Calculated properties

* ZnCdInPN4 [#7]: HSE (remark: doubtful: it includes the strain energy of another functional's geometry) mixing energy relative to Zn2InPN4 and Cd2InPN4 in the Pmn21 structure 8.762 meV/atom